r²SCAN gives Hf4AgSi4 [C2/m] an intraband plasma frequency of 3.20 eV, a root-mean-square Fermi velocity of 4.58 ×10⁵ m/s, a resistivity–mean free path product (ρλ) of 23.1 ×10⁻¹⁶ Ω m², a lowest plasma frequency ω_p of 3.06 eV, a maximum Drude plasma frequency of 3.44 eV and a ρλ along the most favorable axis of 20.1 ×10⁻¹⁶ Ω m². r²SCAN predicts that Zr3Al4C6 [R-3m] has an intraband plasma frequency of 2.56 eV, a root-mean-square Fermi velocity of 4.48 ×10⁵ m/s, a resistivity–mean free path product (ρλ) of 38.2 ×10⁻¹⁶ Ω m², a lowest plasma frequency ω_p of 0.85 eV, a maximum Drude plasma frequency of 3.08 eV and a ρλ along the most favorable axis of 26.8 ×10⁻¹⁶ Ω m². r²SCAN predicts that La2IrIn [Cmcm] has an intraband plasma frequency of 3.23 eV, a root-mean-square Fermi velocity of 4.50 ×10⁵ m/s, a resistivity–mean free path product (ρλ) of 24.2 ×10⁻¹⁶ Ω m², a lowest plasma frequency ω_p of 2.11 eV, a maximum Drude plasma frequency of 3.81 eV and a ρλ along the most favorable axis of 19.9 ×10⁻¹⁶ Ω m². r²SCAN gives Sc3Hf2Co2 [C2/m] an intraband plasma frequency of 2.10 eV, a root-mean-square Fermi velocity of 2.05 ×10⁵ m/s, a resistivity–mean free path product (ρλ) of 24.9 ×10⁻¹⁶ Ω m², a lowest plasma frequency ω_p of 1.55 eV, a maximum Drude plasma frequency of 2.56 eV and a ρλ along the most favorable axis of 17.6 ×10⁻¹⁶ Ω m². r²SCAN predicts that Y2Ir4ZnSi3 [P-4m2] has an intraband plasma frequency of 3.91 eV, a root-mean-square Fermi velocity of 3.90 ×10⁵ m/s, a resistivity–mean free path product (ρλ) of 14.0 ×10⁻¹⁶ Ω m², a lowest plasma frequency ω_p of 3.18 eV, a maximum Drude plasma frequency of 4.23 eV and a ρλ along the most favorable axis of 12.7 ×10⁻¹⁶ Ω m². r²SCAN gives Mg3Zn4Ga4 [Immm] an intraband plasma frequency of 7.04 eV, a root-mean-square Fermi velocity of 11.6 ×10⁵ m/s, a resistivity–mean free path product (ρλ) of 12.4 ×10⁻¹⁶ Ω m², a lowest plasma frequency ω_p of 4.29 eV, a maximum Drude plasma frequency of 9.30 eV and a ρλ along the most favorable axis of 8.26 ×10⁻¹⁶ Ω m². r²SCAN predicts that Pd7Pt2 [P-31m] has an intraband plasma frequency of 6.26 eV, a root-mean-square Fermi velocity of 3.81 ×10⁵ m/s, a resistivity–mean free path product (ρλ) of 6.16 ×10⁻¹⁶ Ω m², a lowest plasma frequency ω_p of 6.21 eV, a maximum Drude plasma frequency of 6.28 eV and a ρλ along the most favorable axis of 6.16 ×10⁻¹⁶ Ω m². r²SCAN predicts that Sr3Rh2Ga [Pnma] has an intraband plasma frequency of 2.13 eV, a root-mean-square Fermi velocity of 2.99 ×10⁵ m/s, a resistivity–mean free path product (ρλ) of 34.8 ×10⁻¹⁶ Ω m², a lowest plasma frequency ω_p of 1.75 eV, a maximum Drude plasma frequency of 2.72 eV and a ρλ along the most favorable axis of 22.7 ×10⁻¹⁶ Ω m². r²SCAN+U predicts that PrNiO3 [Pnma] has an intraband plasma frequency of 2.76 eV, a root-mean-square Fermi velocity of 5.12 ×10⁵ m/s, a resistivity–mean free path product (ρλ) of 35.5 ×10⁻¹⁶ Ω m², a lowest plasma frequency ω_p of 2.68 eV, a maximum Drude plasma frequency of 2.84 eV and a ρλ along the most favorable axis of 34.1 ×10⁻¹⁶ Ω m². r²SCAN predicts that ScHfNi2 [Fm-3m] has an intraband plasma frequency of 5.80 eV, a root-mean-square Fermi velocity of 5.02 ×10⁵ m/s and a resistivity–mean free path product (ρλ) of 7.63 ×10⁻¹⁶ Ω m². r²SCAN predicts that V5CrMn4 [P4/mmm] has an intraband plasma frequency of 3.61 eV, a root-mean-square Fermi velocity of 3.87 ×10⁵ m/s, a resistivity–mean free path product (ρλ) of 16.4 ×10⁻¹⁶ Ω m², a lowest plasma frequency ω_p of 3.14 eV, a maximum Drude plasma frequency of 3.83 eV and a ρλ along the most favorable axis of 14.4 ×10⁻¹⁶ Ω m². r²SCAN predicts that Y2Pd4Ga5 [Fmmm] has an intraband plasma frequency of 3.60 eV, a root-mean-square Fermi velocity of 5.77 ×10⁵ m/s, a resistivity–mean free path product (ρλ) of 23.1 ×10⁻¹⁶ Ω m², a lowest plasma frequency ω_p of 3.35 eV, a maximum Drude plasma frequency of 3.82 eV and a ρλ along the most favorable axis of 21.9 ×10⁻¹⁶ Ω m². r²SCAN predicts that PdAu4 [C2/m] has an intraband plasma frequency of 7.29 eV, a root-mean-square Fermi velocity of 11.4 ×10⁵ m/s, a resistivity–mean free path product (ρλ) of 10.7 ×10⁻¹⁶ Ω m², a lowest plasma frequency ω_p of 6.81 eV, a maximum Drude plasma frequency of 7.58 eV and a ρλ along the most favorable axis of 9.86 ×10⁻¹⁶ Ω m². r²SCAN predicts that Ni6Pt12Cu [R-3] has an intraband plasma frequency of 3.15 eV, a root-mean-square Fermi velocity of 2.27 ×10⁵ m/s, a resistivity–mean free path product (ρλ) of 14.5 ×10⁻¹⁶ Ω m², a lowest plasma frequency ω_p of 2.95 eV, a maximum Drude plasma frequency of 3.53 eV and a ρλ along the most favorable axis of 12.9 ×10⁻¹⁶ Ω m². r²SCAN predicts that Nb5W5Mo2 [C2/m] has an intraband plasma frequency of 6.49 eV, a root-mean-square Fermi velocity of 7.45 ×10⁵ m/s, a resistivity–mean free path product (ρλ) of 9.22 ×10⁻¹⁶ Ω m², a lowest plasma frequency ω_p of 6.14 eV, a maximum Drude plasma frequency of 6.87 eV and a ρλ along the most favorable axis of 8.35 ×10⁻¹⁶ Ω m². r²SCAN gives La3AgAl2 [P4/mmm] an intraband plasma frequency of 3.28 eV, a root-mean-square Fermi velocity of 4.67 ×10⁵ m/s, a resistivity–mean free path product (ρλ) of 23.6 ×10⁻¹⁶ Ω m², a lowest plasma frequency ω_p of 3.26 eV, a maximum Drude plasma frequency of 3.32 eV and a ρλ along the most favorable axis of 22.3 ×10⁻¹⁶ Ω m². r²SCAN gives Fe2CoPt6 [Fmmm] an intraband plasma frequency of 6.49 eV, a root-mean-square Fermi velocity of 7.13 ×10⁵ m/s, a resistivity–mean free path product (ρλ) of 9.43 ×10⁻¹⁶ Ω m², a lowest plasma frequency ω_p of 5.40 eV, a maximum Drude plasma frequency of 6.98 eV and a ρλ along the most favorable axis of 7.96 ×10⁻¹⁶ Ω m². r²SCAN gives LaY2Al [P4/mmm] an intraband plasma frequency of 3.23 eV, a root-mean-square Fermi velocity of 4.34 ×10⁵ m/s, a resistivity–mean free path product (ρλ) of 22.1 ×10⁻¹⁶ Ω m², a lowest plasma frequency ω_p of 1.97 eV, a maximum Drude plasma frequency of 3.70 eV and a ρλ along the most favorable axis of 17.3 ×10⁻¹⁶ Ω m². r²SCAN gives Mg4NbPt5 [P4/mmm] an intraband plasma frequency of 5.73 eV, a root-mean-square Fermi velocity of 7.76 ×10⁵ m/s, a resistivity–mean free path product (ρλ) of 12.8 ×10⁻¹⁶ Ω m², a lowest plasma frequency ω_p of 5.47 eV, a maximum Drude plasma frequency of 5.86 eV and a ρλ along the most favorable axis of 12.0 ×10⁻¹⁶ Ω m². r²SCAN predicts that Sr2ZnGeSi2 [P6_3/mmc] has an intraband plasma frequency of 3.14 eV, a root-mean-square Fermi velocity of 5.60 ×10⁵ m/s, a resistivity–mean free path product (ρλ) of 29.6 ×10⁻¹⁶ Ω m², a lowest plasma frequency ω_p of 1.07 eV, a maximum Drude plasma frequency of 3.77 eV and a ρλ along the most favorable axis of 21.3 ×10⁻¹⁶ Ω m². r²SCAN predicts that BaSr5Au6 [Cmmm] has an intraband plasma frequency of 4.88 eV, a root-mean-square Fermi velocity of 6.18 ×10⁵ m/s, a resistivity–mean free path product (ρλ) of 13.5 ×10⁻¹⁶ Ω m², a lowest plasma frequency ω_p of 4.77 eV, a maximum Drude plasma frequency of 5.05 eV and a ρλ along the most favorable axis of 12.9 ×10⁻¹⁶ Ω m². r²SCAN+U gives MnPtCr2O8 [Cmmm] an intraband plasma frequency of 1.47 eV, a root-mean-square Fermi velocity of 1.86 ×10⁵ m/s, a resistivity–mean free path product (ρλ) of 45.7 ×10⁻¹⁶ Ω m², a lowest plasma frequency ω_p of 1.22 eV, a maximum Drude plasma frequency of 1.85 eV and a ρλ along the most favorable axis of 32.8 ×10⁻¹⁶ Ω m². r²SCAN predicts that Hf4Ru5In [P4/mmm] has an intraband plasma frequency of 3.93 eV, a root-mean-square Fermi velocity of 7.10 ×10⁵ m/s, a resistivity–mean free path product (ρλ) of 23.8 ×10⁻¹⁶ Ω m², a lowest plasma frequency ω_p of 3.12 eV, a maximum Drude plasma frequency of 4.28 eV and a ρλ along the most favorable axis of 20.6 ×10⁻¹⁶ Ω m². r²SCAN predicts that V3W2Mo [Cmmm] has an intraband plasma frequency of 6.18 eV, a root-mean-square Fermi velocity of 4.79 ×10⁵ m/s, a resistivity–mean free path product (ρλ) of 6.96 ×10⁻¹⁶ Ω m², a lowest plasma frequency ω_p of 5.66 eV, a maximum Drude plasma frequency of 6.55 eV and a ρλ along the most favorable axis of 6.20 ×10⁻¹⁶ Ω m².